Simulation summary

crystal  functional  remark  result
10^17.2 cm⁻³ Li-doped CuInSe$_{2}$ from growth at 600 °C, Cu share 0.8 and anion share 0.4  VASP (PBEsol with hybrid band edges)  a lower limit  log10 of the solid solubility limit in atoms/cm³ 21.50
cadmium-doped GaSe with a dopant concentration of 10^18.1 cm⁻³, annealed at 575 °C after growth at 900 °C, an anion share of 1 and a hydrogen partial pressure of 10^−2 bar  HSE06 defect and phase energies in mass-action equilibrium  -  log10 of the solid solubility limit in atoms/cm³ 17.39; supersaturation of the dopant 0.287 eV
CuAlS2, doped with 10^20.2 cm⁻³ Zn, grown at 950 °C with anion share 1 and copper share 1  HSE (33% exact exchange) defect energies with mass action  -  log10 of the solid solubility limit in atoms/cm³ 20.30; supersaturation of the dopant -0.0258 eV
ZnTe doped to 10^16 cm⁻³ with lithium and grown at 720 °C with the anion chemical potential a fraction 1 of the way from the anion-poor to the anion-rich limit  HSE (33% exact exchange) defect and phase energies in mass action  -  log10 of the solid solubility limit in atoms/cm³ 19.74; supersaturation of the dopant -1.02 eV